First-principles data

YIn6 in P4/nbm / r²SCAN / formation energy: -0.24 eV/atom
Mg2ZnCoF8 in P-1 / r²SCAN / formation energy: -3.16 eV/atom